Computed values

DFT-HSE06 gives a V_O–2H complex near the o-Hf0.5Zr0.5O2(100)/a-Al2O3 interface (0.7 Å deep in a-Al2O3, measured from interface 1) (remark: one site in one model; a lower structure may be missing; the passivant doesn't stay bonded at the defect; not checked against measurements) a binding energy (positive if bound) relative to 2 free H atoms (Fermi level at the VBM of orthorhombic Hf0.5Zr0.5O2) of 9.87 eV. HISS predicts that an O vacancy with added 2 H near the interface of La-doped HfO2/SiO2 on Si(001) (0.2 Å into amorphous HfO2 from interface 2, the first SiO2/HfO2 interface) (remark: one site in one model; includes a wider rearrangement of the stack; a lower structure may be missing; the passivant doesn't stay bonded at the defect; its depth differs with its charge; not checked against measurements) has a dissociation energy into 2 free H atoms, Fermi level at the VBM of Si of 5.13 eV. DFT-HSE06 gives an O vacancy with added 2 H near the interface of SiO2 on the polar faces of 4H-SiC (3.1 Å into the amorphous SiO2 from interface 1, the Si face, (0001), of 4H-SiC against SiO2) (remark: one site in one model; not checked against measurements) a total detachment energy of 2 H to free atoms at unchanged charge state +2 of 6.16 eV and a binding energy (positive if bound) relative to 2 free H atoms (Fermi level at the VBM of 4H-SiC) of 6.16 eV. HISS predicts that a Si vacancy with added 2 H near the interface of HfO2/SiO2 on Si0.75Ge0.25(001) strained to Si (3.1 Å beneath interface 1 in Si0.75Ge0.25, upper (001) Si0.75Ge0.25–SiO2 interface) (remark: one site in one model; the defect moves or rebonds away from this site; not checked against measurements) has a total detachment energy of 2 H to free atoms at unchanged charge state -2 of 5.61 eV and a binding energy relative to 2 free H atoms (positive if bound), Fermi level at the CBM of Si0.75Ge0.25 of 5.95 eV. HISS predicts that a regular Si-Si bond with added 2 H near the interface of SiO2 on relaxed Si0.25Ge0.75(001) (located in Si0.25Ge0.75, interface 2 at a distance of 0.7 Å) (remark: one site in one model; not checked against measurements) has a total detachment energy of 2 H to free atoms at unchanged charge state 0 of 4.75 eV, an energy to remove 2 H atoms to the free-atom limit, Fermi level at the top of the Si0.25Ge0.75 valence band of 4.75 eV, an energy released on binding 2 free H atoms, E_F at mid-gap of Si0.25Ge0.75 of 4.75 eV and a binding energy relative to 2 free H atoms (positive if bound), Fermi level at the CBM of Si0.25Ge0.75 of 4.75 eV. DFT-HSE06 predicts that oxygen vacancy with 2 incorporated hydrogen atoms near the interface of amorphous La2O3 on amorphous SiO2 (6.0 Å deep in a-SiO2, measured from interface 1) (remark: one site in one model; the passivant doesn't stay bonded at the defect; includes a wider rearrangement of the stack; an unsure charge correction; not checked against measurements) has a total detachment energy of 2 H to free atoms, Fermi level at the valence band edge of amorphous La2O3 of 8.48 eV. DFT-r2SCAN predicts that a (V_O + 2H) defect near the interface of Al2O3 with the GaN(0001) substrate (Al2O3/GaN interface #1 (Ga-polar, (0001)), 0.8 Å on the amorphous Al2O3 side) (remark: one site in one model; not checked against measurements) has a total detachment energy of 2 H to free atoms at unchanged charge state 0 of 4.83 eV and a binding energy relative to 2 free H atoms (positive if bound), Fermi level at the CBM of GaN of 4.83 eV. DFT-HSE06 predicts that a V_N–2H complex near the interface of SiO2 on the polar GaN faces (in the GaN, 1.3 Å away from interface 1 with SiO2, gallium face (0001)) (remark: one site in one model; the defect moves or rebonds away from this site; includes a wider rearrangement of the stack; an unsure charge correction; its depth differs with its charge; not checked against measurements) has an energy released on binding 2 free H atoms, E_F at mid-gap of GaN of 4.44 eV. DFT-r2SCAN predicts that an O vacancy with added 2 H near the interface of amorphous SiO2 on amorphous InGaZnO4 (model 2) (0.4 Å deep in a-SiO2, measured from interface 1) (remark: one site in one model; includes a wider rearrangement of the stack; its depth differs with its charge; not checked against measurements) has a total detachment energy of 2 H to free atoms at unchanged charge state 0 of 4.57 eV. HISS predicts that an N vacancy decorated with 2 H atoms in the interfacial region of Si3N4 on Si(001) (0.3 Å deep in a-Si3N4, measured from interface 1) (remark: one site in one model; the carrier is trapped on other atoms nearby; the defect moves or rebonds away from this site; not checked against measurements) has an energy gained on binding 2 isolated hydrogen atoms, Fermi level at mid-gap of Si of 8.13 eV. DFT-r2SCAN gives an O vacancy with added 2 H near the interface of orthorhombic Hf0.5Zr0.5O2(100) on amorphous SiO2 (1.8 Å into the orthorhombic Hf0.5Zr0.5O2 from interface 1) (remark: one site in one model; the defect moves or rebonds away from this site; a nearby site is lower; a lower state of another sort isn't counted; not checked against measurements) a total detachment energy of 2 H to free atoms at unchanged charge state +2 of 2.52 eV. HISS gives near-interfacial V_O defect containing 2 added H atoms, m-HfO2(001) on a-SiO2 (6.2 Å deep in a-SiO2, measured from interface 1) (remark: one site in one model; not checked against measurements) a total detachment energy of 2 H to free atoms at unchanged charge state 0 of 5.04 eV and a binding energy (positive if bound) relative to 2 free H atoms (Fermi level at the CBM of monoclinic HfO2) of 5.04 eV. HISS gives a (V_O + 2H) defect near the interface of Al2O3 with the Al0.25Ga0.75N(0001) substrate (Al2O3/Al0.25Ga0.75N interface #1 (Ga-polar, (0001)), 0.8 Å on the amorphous Al2O3 side) (remark: one site in one model; not checked against measurements) a total detachment energy of 2 H to free atoms at unchanged charge state 0 of 4.82 eV and a binding energy relative to 2 free H atoms (positive if bound), Fermi level at the CBM of Al0.25Ga0.75N of 4.82 eV.